Calculated properties

We ran RPBE//r²SCAN+rVV10 on the etch reaction Ru(s) + 2 HCOOH(g) → Ru(HCOO)2(g) + H2(g) of bulk Ru (space group P63/mmc) (remark: only r2SCAN+rVV10 has a lab check's verdict) and found that its overall energy of reaction per atom etched is 3.28 eV.
We ran ωB97M-V//r²SCAN+rVV10 on the reaction Hf* + 4 F* + 3 SiH4(g) → Hf vacancy + HfH3F(g) + 3 SiH3F(g) at a top Hf atom (originally bonded to 5 F and 1 O) on amorphous HfO2 surface with an F coverage of 6.7 nm⁻² (1.19 nm² cell) (remark: r2SCAN+rVV10 missed its lab check on which materials etch; one patch of a glass that a learned potential made; the surface is metastable, as it has a lower form) and found that its overall energy of reaction per atom etched is 7.71 eV.
When the reaction Ga* + 3 F* + H(Me2amd)(g) → Ga vacancy + GaF2(Me2amd)(g) + HF(g) (Me2amd = N,N'-dimethylacetamidinate) at a top Ga atom (originally bonded to 5 F) on GaF3(01-12) at its fivefold site (2.01 nm² cell) is calculated with rev-vdW-DF2//r²SCAN+rVV10 (remark: r2SCAN+rVV10 missed its lab check on which materials etch), the overall energy of reaction per atom etched is 3.06 eV.
When the reaction Al* + 3 F* + 2 H2(g) → AlH2F(g) + 2 HF(g) at the added Al atom (originally bonded to 5 F) on α-AlF3(01-12) with an added AlF3 monomer (1.92 nm² cell) is calculated with HSE06-D3(BJ)//r²SCAN+rVV10 (remark: r2SCAN+rVV10 missed its lab check on which materials etch), the overall energy of reaction per atom etched is 6.30 eV.
We ran RPBE//r²SCAN+rVV10 on the etch reaction LaF3(s) + 2 THF(g) → LaF3(THF)2(g) of LaF3(s) (space group P-3c1) (remark: only r2SCAN+rVV10 has a lab check's verdict) and found that its overall energy of reaction per atom etched is 1.25 eV.
When the reaction Sn* + 4 F* + 3 SiCl4(g) → Sn vacancy + SnFCl3(g) + 3 SiFCl3(g) at a top Sn atom (originally bonded to 5 O and 1 F) on rutile SnO2(110) fluorinated to a coverage of 9.3 F atoms/nm² (1.29 nm² cell) is calculated with rev-vdW-DF2//r²SCAN+rVV10 (remark: r2SCAN+rVV10 missed its lab check on which materials etch; sensitive to the slab's thickness), the overall energy of reaction per atom etched is 2.11 eV.
We ran RPBE//r²SCAN+rVV10 on the reaction Zr* + 4 F* + 2 Zn(C2H5)2(g) → ZrF2(C2H5)2(g) + 2 ZnF(C2H5)(g) at the added Zr atom (originally bonded to 6 F) on β-ZrF4(100) with one added ZrF4 unit (1.54 nm² cell) (remark: r2SCAN+rVV10 missed its lab check on which materials etch) and found that its overall energy of reaction per atom etched is 2.32 eV.
We ran ωB97M-V//r²SCAN+rVV10 on the reaction Al* + 3 F* + 2 HBr(g) → Al vacancy + AlFBr2(g) + 2 HF(g) at a top Al atom (originally bonded to 3 F and 3 O) on α-Al2O3(0001) slab with a fluorinated surface holding 10.2 F per nm² (in a rebuilt form of the surface, 1.37 nm² cell) (remark: r2SCAN+rVV10 missed its lab check on which materials etch; the starting site has a lower form; the surface has many rebuilt forms, and lower ones may exist) and found that its overall energy of reaction per atom etched is 5.01 eV.
When the reaction Hf* + 4 F* + HI(g) → Hf vacancy + HfF3I(g) + HF(g) at a top Hf atom (originally bonded to 6 F) on amorphous HfF4 (1.39 nm² cell) is calculated with ωB97M-V//r²SCAN+rVV10 (remark: r2SCAN+rVV10 missed its lab check on which materials etch; one site of one small amorphous model), the overall energy of reaction per atom etched is 3.37 eV.
We ran HSE06-D3(BJ)//r²SCAN+rVV10 on the reaction Ti* + 4 F* + Sn(acac)2(g) → Ti vacancy + TiF3(acac)(g) + SnF(acac)(g) at a top Ti atom (originally bonded to 4 O and 2 F) on anatase TiO2(101) after fluorination to 10.3 F nm⁻² (1.16 nm² cell) (remark: r2SCAN+rVV10 missed its lab check on which materials etch) and found that its overall energy of reaction per atom etched is 3.39 eV.
When the reaction In* + 3 F* + 2 Zn(C2H5)2(g) → In vacancy + InF(C2H5)2(g) + 2 ZnF(C2H5)(g) at a top In atom (originally bonded to 3 O and 3 F) on fluorinated bixbyite In2O3(111), F areal density 3.4 × 10¹⁴ cm⁻² (1.78 nm² cell) is calculated with RPBE//r²SCAN+rVV10 (remark: r2SCAN+rVV10 missed its lab check on which materials etch), the overall energy of reaction per atom etched is 2.79 eV.
We ran rev-vdW-DF2//r²SCAN+rVV10 on the reaction Sn* + 4 F* + 3 Sn(acac)2(g) → Sn vacancy + SnF(acac)3(g) + 3 SnF(acac)(g) at a top Sn atom (originally bonded to 6 F) on (001) SnF4 (1.65 nm² cell) (remark: r2SCAN+rVV10 missed its lab check on which materials etch) and found that its overall energy of reaction per atom etched is 2.46 eV.